Compound  Case  Theory  Pb IAO atomic charge [e]  IAO charge on the citrate ligand [e]  IAO charge on the water ligand [e]  IAO partial charge of the most positively charged hydrogen atom [e]
aqueous [Pb(C6H4O7)(H2O)]²⁻  distorted seesaw, singlet, ligand bound by 1 alcohol O and 2 carboxyl O; ligand, in any protonation state: citrate  ωB97M-V/SMD//B3LYP-D4 with no outer waters  1.22  -3.23  0.01  0.407